Computed values

RPBE//rev-vdW-DF2 predicts that the reaction Al(C2H5)3F* → Al(C2H5)3* + F* on Al-terminated γ-TiAl(110) (remark: the surface itself rearranges; DFT didn't follow the whole path) has an ETS − EIS, with the adsorbed reactant as initial state of 1.37 eV. optB88-vdW//rev-vdW-DF2 gives C6* (chain) → CCCCC* + C* on Ir(211) (chain-C6: a chain of bare carbon atoms) (remark: the same calculation in rev-vdW-DF2 missed its lab check; a much lower path may exist) an ETS − EIS, with the adsorbed reactant as initial state of 0.98 eV. optB88-vdW//rev-vdW-DF2 predicts that the reaction MoH2Cp2* → MoH2(Cp)* + (Cp)* on Mo(110) precovered with 11.4 H per nm² (1.75 nm² cell) (remark: the same calculation in rev-vdW-DF2 missed its lab check on clean surfaces' barriers; an adsorbed state may be short-lived) has an ETS − EIS, with the adsorbed reactant as initial state of 0.01 eV. RPBE//rev-vdW-DF2 predicts that Ti(HCl)(NH₂)Cl₃(ads) → Ti(NH₂)Cl₃(ads) + HCl(ads) on mixed-terminated (N/Ti) TiN(100) (remark: freeing the products takes more than this barrier; only an estimate, as no saddle converged; a reactant or product has no intact minimum; the top lies below the separated reactants or products) has an ETS − EIS, with the adsorbed reactant as initial state of -0.08 eV. rev-vdW-DF2 gives the reaction C2* → 2 C* on Ru/Si-terminated CsCl-type RuSi(110) (remark: this method missed its lab check; the surface itself rearranges; only an estimate, as no saddle converged) an ETS − EIS, with the adsorbed reactant as initial state of 1.25 eV. optB88-vdW//rev-vdW-DF2 predicts that the surface reaction Ir(CH₂CHCH₂)₂(a) → Ir(CH₂CHCH₂)(a) + CH₂CHCH₂(a) over Si-terminated IrSi(011) (axes b < a < c) (remark: the same calculation in rev-vdW-DF2 missed its lab check; the barrier may be too low, as DFT didn't follow the whole path) has an ETS − EIS, with the adsorbed reactant as initial state of 0.31 eV. RPBE//rev-vdW-DF2 gives CH₃CCH(ads) → CH₂CCH(ads) + H(ads) on the Rh(211) surface an ETS − EIS, with the adsorbed reactant as initial state of 0.67 eV and a transition-state energy relative to the gas-phase reactant of -1.26 eV. r²SCAN+rVV10//rev-vdW-DF2 predicts that the elementary step Rh(C₂H₅)Cl₂* → Rh(C₂H₄)Cl₂* + H* at the Al/Rh-terminated (110) surface of RhAl (remark: the same calculation in rev-vdW-DF2 missed its lab check) has an ETS − EIS, with the adsorbed reactant as initial state of 0.91 eV. optB88-vdW//rev-vdW-DF2 gives H atom transfer from adsorbed AlHF to the Al-terminated RuAl(100) surface, leaving AlF* (remark: the same calculation in rev-vdW-DF2 missed its lab check) an ETS − EIS, with the adsorbed reactant as initial state of 0.70 eV. rev-vdW-DF2 predicts that the reaction SiCl2F* → SiClF* + Cl* on Si-terminated tetragonal WSi2(112) (remark: this method missed its lab check; the saddle has no imaginary mode on a rigid slab; the surface itself rearranges) has an ETS − EIS, with the adsorbed reactant as initial state of 0.14 eV. optB88-vdW//rev-vdW-DF2 predicts that the elementary step CH₂CH* → CH₂C* + H* at the Al/Ir-terminated (110) surface of IrAl (remark: the same calculation in rev-vdW-DF2 missed its lab check) has an ETS − EIS, with the adsorbed reactant as initial state of 0.52 eV. RPBE//rev-vdW-DF2 gives H atom transfer from adsorbed CH₂CNH to the Si-terminated CoSi₂(111) surface, leaving CH₂CN* an ETS − EIS, with the adsorbed reactant as initial state of 1.51 eV and a transition-state energy relative to the gas-phase reactant of 0.15 eV. optB88-vdW//rev-vdW-DF2 predicts that the elementary step Mo(NH₂)(CO)* → Mo(CO)* + NH₂* on the Mo/N termination of β-Mo₂N(001) (remark: the same calculation in rev-vdW-DF2 missed its lab check) has an ETS − EIS, with the adsorbed reactant as initial state of 1.05 eV. r²SCAN+rVV10//rev-vdW-DF2 predicts that the reaction Ta(CH3NCH2)* → Ta* + CH3NCH2* on Si-terminated TaSi2(10-12) (remark: the same calculation in rev-vdW-DF2 missed its lab check) has an ETS − EIS, with the adsorbed reactant as initial state of 1.88 eV. r²SCAN+rVV10//rev-vdW-DF2 gives the dissociation of adsorbed Si₂H₆ into adsorbed SiH₃SiH₂ and H on O-precovered Ru(0001) (5.9 O atoms per nm²) (1.02 nm² cell) (remark: the same calculation in rev-vdW-DF2 missed its lab check on clean surfaces' barriers; an adsorbate has partly split; it may split as it lands) an ETS − EIS, with the adsorbed reactant as initial state of 0.06 eV. RPBE//rev-vdW-DF2 gives the reaction Al(MeCp)* → Al* + (MeCp)* on Al/Sc-terminated Al3Sc(111) (remark: DFT didn't follow the whole path) an ETS − EIS, with the adsorbed reactant as initial state of 0.73 eV and a transition-state energy relative to the gas-phase reactant of -0.51 eV. optB88-vdW//rev-vdW-DF2 gives the reaction cyclo[CCHCHCHCH]* → cyclo[CCCHCHCH]* + H* on Al-terminated Al3Ti(110) (remark: the same calculation in rev-vdW-DF2 missed its lab check) an ETS − EIS, with the adsorbed reactant as initial state of 0.99 eV. RPBE//rev-vdW-DF2 gives the reaction P(CH3)3* → P(CH3)2* + CH3* on Cu(111) an ETS − EIS, with the adsorbed reactant as initial state of 1.84 eV and a transition-state energy relative to the gas-phase reactant of 1.35 eV. RPBE//rev-vdW-DF2 gives the reaction Ni(iPr-amd)2* → Ni(CH3CH(CH3)NC(CH3)NC(CH3)CH3)(iPr-amd)* + H* on Al/Ni-terminated NiAl(110) precovered with 21.9 Ni per nm² (1.64 nm² cell, iPr-amd: N,N'-diisopropylacetamidinate) (remark: may include the slab's own magnetism; the barrier may be far too high, as the path may not begin at the reactant's lowest pose; the surface itself rearranges) an ETS − EIS, with the adsorbed reactant as initial state of 1.65 eV. rev-vdW-DF2 gives F atom transfer from adsorbed SiFCH₃ to the Si-terminated NbSi₂(101̄2) surface, leaving SiCH₃* (remark: this method missed its lab check; the surface itself rearranges) an ETS − EIS, with the adsorbed reactant as initial state of 0.30 eV. RPBE//rev-vdW-DF2 gives the reaction CH3NH* → CH2NH* + H* on Si-terminated tetragonal MoSi2(112) an ETS − EIS, with the adsorbed reactant as initial state of 1.38 eV. r²SCAN+rVV10//rev-vdW-DF2 gives SiCl₂I* dissociation to SiClI* + Cl* over Si-terminated HfSi(210) (lattice constants b < c < a) (remark: the same calculation in rev-vdW-DF2 missed its lab check) an ETS − EIS, with the adsorbed reactant as initial state of 0.15 eV. optB88-vdW//rev-vdW-DF2 predicts that the reaction C2H2* → 2 CH* on Ni-terminated δ-Ni2Si(100) (axes b < a < c) (remark: the same calculation in rev-vdW-DF2 missed its lab check; the saddle has no imaginary mode on a rigid slab; the surface itself rearranges; the barrier may be too low, as DFT didn't follow the whole path) has an ETS − EIS, with the adsorbed reactant as initial state of 1.59 eV and a transition-state energy relative to the gas-phase reactant of -0.38 eV. optB88-vdW//rev-vdW-DF2 gives the reaction cyclo[CH2CH2CH2CHCHCH]* → chd* + H* on Si-terminated C54-TiSi2(111) (chd: 1,3-cyclohexadiene) (remark: the same calculation in rev-vdW-DF2 missed its lab check) an ETS − EIS, with the adsorbed reactant as initial state of 0.95 eV. r²SCAN+rVV10//rev-vdW-DF2 gives the reaction CH3N(CH3)NH* → N(CH3)2* + NH* on N-terminated ε-TaN(10-11) (remark: the same calculation in rev-vdW-DF2 missed its lab check) an ETS − EIS, with the adsorbed reactant as initial state of 0.37 eV. rev-vdW-DF2 predicts that H atom transfer from adsorbed SiH₂Cl₂ to the Si-terminated NiSi₂(111) surface, leaving SiHCl₂* (remark: this method missed its lab check) has an ETS − EIS, with the adsorbed reactant as initial state of 0.50 eV and a transition-state energy relative to the gas-phase reactant of 0.14 eV. optB88-vdW//rev-vdW-DF2 gives the reaction HF* → F* + H* on W(110) (remark: the same calculation in rev-vdW-DF2 missed its lab check) an ETS − EIS, with the adsorbed reactant as initial state of 0.10 eV and a transition-state energy relative to the gas-phase reactant of -0.21 eV. RPBE//rev-vdW-DF2 gives the reaction Rh(CH2CHCH2)* → Rh(CH2CCH2)* + H* on Si-terminated MnP-type RhSi(011) (axes b < a < c) (remark: the barrier may be too low, as DFT didn't follow the whole path) an ETS − EIS, with the adsorbed reactant as initial state of 1.41 eV. optB88-vdW//rev-vdW-DF2 gives the dissociation of adsorbed OH into adsorbed H and O on Si-terminated Mo₅Si₃(110) (remark: the same calculation in rev-vdW-DF2 missed its lab check) an ETS − EIS, with the adsorbed reactant as initial state of 0.98 eV. rev-vdW-DF2 predicts that H atom transfer from adsorbed AlH₃Cl to the Al-terminated Al₃Ta(110) surface, leaving AlH₂Cl* (remark: this method missed its lab check) has an ETS − EIS, with the adsorbed reactant as initial state of 0.21 eV. optB88-vdW//rev-vdW-DF2 predicts that the reaction CH2CHCHC* → CHCHCHC* + H* on Si-terminated ZrSi2(021) (axes c < a < b) (remark: the same calculation in rev-vdW-DF2 missed its lab check) has an ETS − EIS, with the adsorbed reactant as initial state of 1.00 eV. optB88-vdW//rev-vdW-DF2 predicts that dissociation of adsorbed SiH₂OC(CH₃)(CHC(CH₃)(O)) into adsorbed SiHOC(CH₃)(CHC(CH₃)(O)) and an adsorbed H atom on the Ni/Si-terminated (111) surface of NiSi (remark: the same calculation in rev-vdW-DF2 missed its lab check; the barrier may be too low, as DFT didn't follow the whole path) has an ETS − EIS, with the adsorbed reactant as initial state of 0.58 eV.